| compound | space group | theory | remark | net moment [μB per atom] |
|---|---|---|---|---|
| Sn2MoTe5 | P-3m1 | r2SCAN+rVV10 | the magnetic order is undecided | 0.00 |
| Be4SiP4 | P-42m | SCAN | - | 0.00 |
| V6SiC3 | P2_1/m | DFT (r2SCAN) | - | 0.00 |
| InAsSe3 | C2/m | r2SCAN+rVV10 | - | 0.00 |
| Na2FeIrO6 | P2_1/c | r2SCAN+U | - | 0.30 |
| radium telluride | Cmcm | DFT (r2SCAN) | - | 0.00 |
| Ba2PdMoTe4 | P-1 | DFT (r2SCAN) | - | 0.00 |
| YSnVS5 | P21/m | r2SCAN+rVV10 | - | 0.00 |
| Be2TeSe | Pmm2 | r2SCAN+rVV10 | - | 0.00 |
| CaAg2VO4 | P-1 | r2SCAN+U | - | 0.00 |
| WMn2Fe2Ge | Amm2 | r2SCAN+rVV10 | - | 0.00 |
| CsAg | Pm-3m | DFT (r2SCAN) | - | 0.00 |
| ScGaO | R-3 | DFT (r2SCAN) | - | 0.00 |
| KSrNbVO6 | Fddd | DFT (r2SCAN) | - | 0.00 |
| defect-spinel aluminium sulfide | - | DFT (r2SCAN) | - | 0.00 |
| Pd3C2 | Immm | DFT (r2SCAN) | - | 0.00 |
| CaMgMnN2 | P3m1 | DFT (r2SCAN) | - | 0.00 |
| LaTa5N4 | Cmcm | DFT (r2SCAN) | - | 0.00 |
| K2Cu3O4 | C2/m | r2SCAN+U | - | 0.00 |
| La11CoNiSb10Te | P1 | DFT (r2SCAN) | the magnetic order is undecided | 0.07 |
| double perovskite Ca2ScOsO6 | - | DFT (r2SCAN) | - | 0.00 |
| Hf4Zr3N | Cmc2_1 | DFT (r2SCAN) | - | 0.00 |
| V5GaSb2 | I4/mcm | DFT (r2SCAN) | - | 0.00 |
| CuBe3O4 | I-42m | r2SCAN+U | - | 0.00 |
| HfAgSn2 | I-4m2 | DFT (r2SCAN) | - | 0.00 |
| MnZn2Ga2P4 | P2221 | r2SCAN+rVV10 | - | 0.00 |
| Sc2SnSe5 | P-1 | r2SCAN+rVV10 | - | 0.00 |
| Ti2Ni3Bi3 | P4/mmm | r2SCAN+rVV10 | the magnetic order is undecided | 0.00 |
| La3Co2C3 | I4/mmm | DFT (r2SCAN) | - | 0.00 |
| CoGa2VTe6 | P21/m | r2SCAN+rVV10 | - | 0.00 |
| ZnNiRuO4 | P4_122 | r2SCAN+U | - | 0.00 |
| BaNi3Se4 | P2_1/c | DFT (r2SCAN) | - | 0.00 |